Formula & Space group & Method & Remark & Result \\
\hline
Zr2PbSiO8 & I-4 & PBE+U & doubtful & effective mass of electrons 0.86 m₀ \\
PtNi5Si3 & Amm2 & PBEsol & - & DOS near E_F (about ±0.2 eV) 0.271 states/eV per atom \\